Formula & Symmetry & Case & Functional & Remark & Result \\
\hline
hexagonal boron nitride & - & C incorporated on the B sublattice (CB), net magnetization 0 μB (q = +1), 1 μB (q = 0) & HISS & this method missed its lab check & charge-state transition level (1+/0) referenced to the VBM 4.04 eV; charge-state transition level (1+/0) under the CBM 2.22 eV \\
NbC & Fm-3m & Pd migration by the vacancy mechanism, on C's site, paired with a vacancy of C & RPBE on r2SCAN geometries & not checked against measurements; the ideal crystal is unstable in this method & solute–vacancy binding energy (positive = attractive) 0.01 eV \\
Σ5 (310)[001] symmetric tilt grain-boundary diffusion of interstitial B in CsCl-type RhAl & - & - & r2SCAN meta-GGA & not checked against measurements & migration activation energy Ea,m parallel to [001] 0.95 eV; migration activation energy Ea,m parallel to [1-30] 3.28 eV; excess migration barrier over bulk for the easiest direction 0.31 eV; migration barrier in the easiest direction minus the bulk's, plus the segregation energy -4.24 eV \\
Si(111), with one OH on each top Si atom & - & ordered monolayer of the aminosilane C12H29NSi (O-H* + R-SiMe2(NMe2) → O-SiMe2R* + HNMe2, R = octyl) & BEEF-vdW on rev-vdW-DF2 geometries & not checked against measurements; a small difference, which magnifies errors & differential reaction energy per molecule from 2.23 to 2.61 molecules/nm² (negative = favorable) -1.0 eV \\
theta-aluminum(III) oxide & C2/m & complex formed by the Al vacancy and N incorporated on the O sublattice (VAl–NO), charge 0, at a 3-fold site of O, Cs symmetry, atom: the defect's N, with 1 O as neighbours & r2SCAN meta-GGA & - & on-site IFC along the stiffest principal axis (rest of the lattice fixed) 54.7 eV/Å²; on-site force constant along the intermediate principal axis (all other atoms fixed) 5.36 eV/Å²; self-force constant along the softest principal axis with the rest of the lattice frozen 3.74 eV/Å² \\
non-crystalline In-Ga oxide of metal composition In:Ga = 1:5 & - & O atom (bonded to 3 Ga at 1.83 to 1.94 Å), pristine structure from quench run 8 & HSE06 on r2SCAN geometries & such values missed their lab check; a learned potential made the glass & ¹⁷O NMR quadrupolar coupling parameter C_Q 4.54 MHz \\
an isolated pair of neutral Lu and Hg atoms & - & lowest electronic state found, the interaction energy over the bare nuclei's repulsion & scalar-relativistic r2SCAN & not checked against measurements & screening function φ(0.45 Å) 0.0414; screening function φ(0.5 Å) 0.0324; screening function φ(0.6 Å) 0.0197; screening function φ(0.7 Å) 0.0126; screening function φ(0.8 Å) 0.00827; screening function φ(0.9 Å) 0.00552 \\
amorphous In-Ga-Zn oxide (In:Ga:Zn = 5:1:6) & - & Zn atom (bonded to 4 O; 3.60 Å from the defect) at interstitial H (charge -1; as H on metal; nearest metals Zn at 1.7 Å, In at 1.9 Å, Zn at 2.2 Å, Zn at 3.3 Å and In at 3.5 Å) & LAK on r2SCAN geometries & such values missed their lab check; a learned potential made the glass; usually not the lowest form at this charge & ⁶⁷Zn quadrupolar coupling constant C_Q 26.6 MHz \\